{"compound": "In3Ag2 (100) surface", "space_group": "C2/m", "system": "film thickness 9.0 Å", "method": "HSE06", "remark": "doubtful", "average DOS within approximately ±0.2 eV of the Fermi level [states/eV per atom]": 0.329}
{"compound": "Pd2Te3", "space_group": "R-3", "system": "(10-10) surface, 8.1 Å film", "method": "r²SCAN", "average DOS within approximately ±0.2 eV of the Fermi level [states/eV per atom]": 0.523}
{"compound": "MnRhTe", "space_group": "F-43m", "system": "(110) surface, 10.7 Å film", "method": "HSE06", "average DOS within approximately ±0.2 eV of the Fermi level [states/eV per atom]": 0.357, "spin polarization near the Fermi level [%]": 56.95, "maximum spin magnetic moment on a single atom [μ_B]": 4.365}
{"compound": "AlNi4 (001) surface", "space_group": "Imma", "system": "film thickness 17.8 Å", "method": "optPBE-vdW", "average DOS within approximately ±0.2 eV of the Fermi level [states/eV per atom]": 1.118, "spin polarization near the Fermi level [%]": -27.06, "maximum spin magnetic moment on a single atom [μ_B]": 0.277}
{"compound": "TaV2N", "space_group": "C2/m", "system": "(010) surface, 4.4 Å film", "method": "GGA-PBEsol", "average DOS within approximately ±0.2 eV of the Fermi level [states/eV per atom]": 1.080}
{"compound": "cubic ZrN (001) surface", "system": "film thickness 9.1 Å", "method": "optB86b-vdW", "average DOS within approximately ±0.2 eV of the Fermi level [states/eV per atom]": 0.473}
{"compound": "Rh4Cr3", "space_group": "I4/mmm", "method": "HSE06", "average DOS within approximately ±0.2 eV of the Fermi level [states/eV per atom]": 0.661}
{"compound": "FePt5", "space_group": "P-62m", "method": "r²SCAN", "average DOS within approximately ±0.2 eV of the Fermi level [states/eV per atom]": 0.731, "spin polarization near the Fermi level [%]": -28.77, "maximum spin magnetic moment on a single atom [μ_B]": 3.554}
{"compound": "ZnW2Ti3 (110) surface", "space_group": "P4/mmm", "system": "film thickness 4.5 Å", "method": "WC", "average DOS within approximately ±0.2 eV of the Fermi level [states/eV per atom]": 1.465}
{"compound": "ScMoC2", "space_group": "P63/mmc", "method": "GGA-PBEsol", "average DOS within approximately ±0.2 eV of the Fermi level [states/eV per atom]": 0.624, "G_Hill [GPa]": 112.7, "isotropic Young's modulus in the Voigt–Reuss–Hill (VRH) scheme [GPa]": 295.2, "C11 [GPa]": 452.0, "C12 [GPa]": 129.3, "C13 [GPa]": 186.9}
{"compound": "Ga4Rh5Fe (110) surface", "space_group": "P4/mmm", "system": "film thickness 4.2 Å", "method": "BEEF-vdW", "average DOS within approximately ±0.2 eV of the Fermi level [states/eV per atom]": 0.665, "maximum spin magnetic moment on a single atom [μ_B]": 3.179}
{"compound": "PtSrAs", "space_group": "P-6m2", "method": "GGA-PBEsol", "average DOS within approximately ±0.2 eV of the Fermi level [states/eV per atom]": 0.490, "mean carrier speed at the Fermi energy [10⁵ m/s]": 5.916}
{"compound": "GdCo2B2", "space_group": "I4/mmm", "method": "HSE06", "average DOS within approximately ±0.2 eV of the Fermi level [states/eV per atom]": 0.235, "spin polarization near the Fermi level [%]": 13.47, "maximum spin magnetic moment on a single atom [μ_B]": 7.100}
{"compound": "Ru2Al3", "space_group": "I4/mmm", "system": "(110) surface, 6.5 Å film", "method": "r2SCAN+rVV10", "average DOS within approximately ±0.2 eV of the Fermi level [states/eV per atom]": 0.490}
{"compound": "NbCrCN (11-20) surface", "space_group": "R3m", "system": "film thickness 9.2 Å", "method": "GGA-PBEsol", "average DOS within approximately ±0.2 eV of the Fermi level [states/eV per atom]": 0.540, "spin polarization near the Fermi level [%]": -8.69, "maximum spin magnetic moment on a single atom [μ_B]": 1.510}
{"compound": "Cu2Pt3 (0001) surface", "space_group": "R-3m", "system": "film thickness 10.8 Å", "method": "r2SCAN+SOC", "average DOS within approximately ±0.2 eV of the Fermi level [states/eV per atom]": 0.712}
{"compound": "Pt6Rh2Ru", "space_group": "C2/m", "method": "r2SCAN+SOC", "average DOS within approximately ±0.2 eV of the Fermi level [states/eV per atom]": 1.472}
{"compound": "Ir2Pt", "system": "(010) film, about 12 Å thick", "method": "HSE06", "average DOS within approximately ±0.2 eV of the Fermi level [states/eV per atom]": 0.743}
{"compound": "FeSb2O6", "system": "(100) thin film, around 9 angstroms thick, outermost oxygen swapped out for selenium", "method": "r²SCAN", "average DOS within approximately ±0.2 eV of the Fermi level [states/eV per atom]": 0.215, "spin polarization near the Fermi level [%]": -82.03, "maximum spin magnetic moment on a single atom [μ_B]": 3.718}
{"compound": "Ag2Pt (100) surface", "space_group": "P2/m", "system": "film thickness 20.8 Å", "method": "HISS", "average DOS within approximately ±0.2 eV of the Fermi level [states/eV per atom]": 0.287}
{"compound": "CuAl2", "system": "(010) thin film, ~8 Å thick ({110} of the parent cubic lattice), outermost Cu replaced by Co", "method": "HISS+SOC", "remark": "doubtful", "average DOS within approximately ±0.2 eV of the Fermi level [states/eV per atom]": 0.309}
{"compound": "Al2Ba3GeSi", "system": "(100) thin film, film thickness ~11 Å, plane indexed on the ordered lattice, Cd replacing the outermost Al atoms", "method": "BEEF-vdW", "average DOS within approximately ±0.2 eV of the Fermi level [states/eV per atom]": 0.727}
{"compound": "ZnCoIr2", "system": "(110) thin film, thickness: approx. 8 Å", "method": "N12", "average DOS within approximately ±0.2 eV of the Fermi level [states/eV per atom]": 1.252, "spin polarization near the Fermi level [%]": -27.88, "maximum spin magnetic moment on a single atom [μ_B]": 1.331}
{"compound": "Sn2AuSb (11-20) surface", "space_group": "R3m", "system": "film thickness 6.2 Å", "method": "HSEsol", "remark": "doubtful", "average DOS within approximately ±0.2 eV of the Fermi level [states/eV per atom]": 0.344}
{"compound": "InPdPt (010) surface", "space_group": "C2/m", "system": "film thickness 6.2 Å", "method": "HSE06", "average DOS within approximately ±0.2 eV of the Fermi level [states/eV per atom]": 0.365}
{"compound": "ZrSnSe4", "space_group": "P2/m", "system": "sheet, 2 layers", "method": "vdW-DF-cx", "average DOS within approximately ±0.2 eV of the Fermi level [states/eV per atom]": 0.263}
{"compound": "LaNiIn", "space_group": "P-62m", "system": "(10-10) surface, 19.2 Å film", "method": "HSE06", "average DOS within approximately ±0.2 eV of the Fermi level [states/eV per atom]": 0.669}
{"compound": "Cr2Ti2C3 (10-11) surface", "space_group": "R-3m", "system": "film thickness 7.6 Å", "method": "GGA-PBEsol", "average DOS within approximately ±0.2 eV of the Fermi level [states/eV per atom]": 0.779, "spin polarization near the Fermi level [%]": 6.86, "maximum spin magnetic moment on a single atom [μ_B]": 0.839}
{"compound": "Sc3RhIn3Sn2", "space_group": "P-62m", "system": "(10-10) surface, 12.7 Å film", "method": "GGA-PBEsol", "average DOS within approximately ±0.2 eV of the Fermi level [states/eV per atom]": 0.579}
{"compound": "Cu2Au3Ge (110) surface", "space_group": "P4/mmm", "system": "film thickness 6.6 Å", "method": "r²SCAN", "average DOS within approximately ±0.2 eV of the Fermi level [states/eV per atom]": 0.408}
{"compound": "Sc2RhGa3", "space_group": "P63/mmc", "system": "(10-10) surface, 9.1 Å film", "method": "r²SCAN", "average DOS within approximately ±0.2 eV of the Fermi level [states/eV per atom]": 0.514}
{"compound": "Mo3Cr4", "space_group": "I4/mmm", "system": "(110) surface, 6.3 Å film", "method": "GGA-PBEsol", "average DOS within approximately ±0.2 eV of the Fermi level [states/eV per atom]": 0.988}